Q: What does ωB97X-D3(BJ) give for an intermediate formed when MoOCl$_{3}$ undergoes gas-phase ligand exchange with BH$_{3}$ to yield MoH(O)Cl$_{2}$ and BH$_{2}$Cl (doublet, with both the old and the new bonds)?
A: The entropy change from the isolated reactants at 298 K and 1 bar is -155.6 J/(mol K), the bond length d_Mo–B of the additional bond between the two reacting species is 2.56 Å, the MBO of the extra Mo–B bond between the two reactants is 0.26, the Hirshfeld fragment charge (first reactant) is 0.15 e and the integrated spin density on the atoms of reactant 1 is 0.98.

Q: What does ωB97X-D3(BJ) give for an intermediate of the gas-phase reaction Hf(CH3O)(MeCp)2(CH3) + Si(NH2)4 → Hf(MeCp)2(CH3)(NH2) + Si(NH2)3(OCH3) (singlet, with both the old and the new bonds; second reactant: a molecular model of an amino group; surface modeled: silicon nitride)?
A: The entropy change from the isolated reactants at 298 K and 1 bar is -222.6 J/(mol K) and the Hirshfeld fragment charge (first reactant) is 0.05 e.

Task: estimate the ωB97X-D3(BJ) result for the reactant complex of the gas-phase reaction HCl + Si(O)(OSiH3)2 → SiCl(OH)(OSiH3)2 (singlet; second reactant: a molecular model of a silanone, which is an Si=O; surface modeled: silica).
Answer: entropy change from the isolated reactants at 298 K and 1 bar -120.4 J/(mol K) and Hirshfeld fragment charge (first reactant) -0.10 e

Task: estimate the ωB97X-D3(BJ) (ωB97X-V for some structures) result for the MoHCl$_{4}$···AlH$_{2}$Cl product complex formed by gas-phase ligand exchange between MoCl$_{5}$ and AlH$_{3}$ (calculated as a doublet).
Answer: entropy change from the isolated reactants at 298 K and 1 bar -141.6 J/(mol K)

Task: estimate the ωB97X-D3(BJ) result for the reactant complex of the gas-phase reaction MoO2Br2 + Si(OH)(CH3)(OSiH3)2 → MoO2(OSi(CH3)(OSiH3)2)Br + HBr (singlet; second reactant: a molecular model of a silanol beside a methyl; surface modeled: a low-k organosilicate).
Answer: entropy change from the isolated reactants at 298 K and 1 bar -207.1 J/(mol K) and Hirshfeld fragment charge (first reactant) -0.04 e

Q: What does ωB97X-D3(BJ) give for the reactant complex of the gas-phase reaction Hf(N(CH3)2)3Cp + cyclo[OSiH2OSiH2] → Hf(OSiH2OSiH2N(CH3)2)(N(CH3)2)2Cp (singlet; second reactant: a molecular model of a siloxane ring of two Si; surface modeled: silica)?
A: The entropy change from the isolated reactants at 298 K and 1 bar is -212.7 J/(mol K), the bond length d_Hf–Si of the additional bond between the two reacting species is 3.06 Å, the MBO of the extra Hf–Si bond between the two reactants is 0.17, the bond length d_Hf–H of the additional bond between the two reacting species is 2.03 Å, the MBO of the extra Hf–H bond between the two reactants is 0.37 and the Hirshfeld fragment charge (first reactant) is 0.28 e.

Q: What does ωB97X-D3(BJ) give for an intermediate of the gas-phase silylation SiH3N(CH3)2 + SiHCl3 → SiH3SiCl3 + HN(CH3)2 (singlet, whose only reacting bonds are the old Si-N and the new H-N)?
A: The entropy change from the isolated reactants at 298 K and 1 bar is -160.9 J/(mol K) and the Hirshfeld fragment charge (first reactant) is 0.47 e.

Task: estimate the ωB97X-D3(BJ) result for the initial adduct of Al(CH$_{3}$)$_{3}$ with Si(OH)(CH$_{3}$)(OSiH$_{3}$)$_{2}$ in their gas-phase reaction to form Al(OSi(CH$_{3}$)(OSiH$_{3}$)$_{2}$)(CH$_{3}$)$_{2}$ and CH$_{4}$ (singlet; second reactant: a molecular model of a silanol beside a methyl; surface modeled: a low-k organosilicate).
Answer: entropy change from the isolated reactants at 298 K and 1 bar -183.3 J/(mol K) and Hirshfeld fragment charge (first reactant) -0.26 e